DFT results

interstitial H in amorphous SnO2, 156-atom sample no. 1; HISS + transition-state theory with r2SCAN prefactors (remark: a learned potential made the glass; the activation energy is too high, to judge by measurements on In-Ga-Zn oxides); activation energy of the defect's diffusivity (charge +1, 100 to 400 °C): 1.23 eV; log10 of the diffusivity's Arrhenius prefactor in cm²/s (charge +1, 100 to 400 °C): -2.0
an O vacancy in amorphous In-Ga oxide (In:Ga = 1:2), 180-atom sample no. 4; HSE06 (relaxed in HSE06) + transition-state theory with r2SCAN prefactors (remark: a learned potential made the glass; not checked against measurements; corrected for the glass's own relaxation); activation energy of the defect's diffusivity (charge +2, 100 to 400 °C): 1.42 eV; log10 of the diffusivity's Arrhenius prefactor in cm²/s (charge +2, 100 to 400 °C): -0.7
interstitial hydrogen in amorphous indium gallium magnesium oxide (In:Ga:Mg = 1:1:1), sample #5, 154 atoms; HSE06 (relaxed in HSE06) + transition-state theory with r2SCAN prefactors (remark: a learned potential made the glass; the activation energy is too high, to judge by measurements on In-Ga-Zn oxides); activation energy of the defect's diffusivity (charge +1, 100 to 400 °C): 1.96 eV; log10 of the diffusivity's Arrhenius prefactor in cm²/s (charge +1, 100 to 400 °C): 0.3
H interstitial in amorphous In-Sn-O (In:Sn = 9:1), averaged over samples; HISS + transition-state theory with r2SCAN prefactors (remark: a learned potential made the glass; the activation energy is too high, to judge by measurements on In-Ga-Zn oxides); activation energy of the defect's diffusivity (charge +1, 100 to 400 °C): 1.26 eV
H interstitial in amorphous In-Sn-O (In:Sn = 5:1), sample #3, 155 atoms; r2SCAN + transition-state theory (remark: a learned potential made the glass; the activation energy is too high, to judge by measurements on In-Ga-Zn oxides); activation energy of the defect's diffusivity (charge +1, 100 to 400 °C): 1.34 eV; log10 of the diffusivity's Arrhenius prefactor in cm²/s (charge +1, 100 to 400 °C): -0.6
interstitial hydrogen in amorphous indium hafnium zinc oxide (In:Hf:Zn = 3:1:2), sample #3, 145 atoms; HSE06 (relaxed in HSE06) + transition-state theory with r2SCAN prefactors (remark: a learned potential made the glass; the activation energy is too high, to judge by measurements on In-Ga-Zn oxides); activation energy of the defect's diffusivity (charge +1, 100 to 400 °C): 1.23 eV; log10 of the diffusivity's Arrhenius prefactor in cm²/s (charge +1, 100 to 400 °C): -1.7
V_O in a-In-Ga-Zn-O (In:Ga:Zn = 10:1:1), sample #1, 177 atoms; DD-PBE0 + transition-state theory with r2SCAN prefactors (remark: a learned potential made the glass; not checked against measurements; a lower path may be missing); activation energy of the defect's diffusivity (charge +2, 100 to 400 °C): 1.79 eV; log10 of the diffusivity's Arrhenius prefactor in cm²/s (charge +2, 100 to 400 °C): -0.1
H interstitial in amorphous In-W-O (In:W = 5:1), sample #6, 165 atoms; r2SCAN + transition-state theory (remark: a learned potential made the glass; the activation energy is too high, to judge by measurements on In-Ga-Zn oxides); activation energy of the defect's diffusivity (charge +1, 100 to 400 °C): 1.26 eV; log10 of the diffusivity's Arrhenius prefactor in cm²/s (charge +1, 100 to 400 °C): -0.5
interstitial H in amorphous In-Ga-Sn-Zn oxide (In:Ga:Sn:Zn = 2:1:1:2), 145-atom sample no. 4; HISS + transition-state theory with r2SCAN prefactors (remark: a learned potential made the glass; the activation energy is too high, to judge by measurements on In-Ga-Zn oxides); activation energy of the defect's diffusivity (charge +1, 100 to 400 °C): 1.37 eV; log10 of the diffusivity's Arrhenius prefactor in cm²/s (charge +1, 100 to 400 °C): -1.4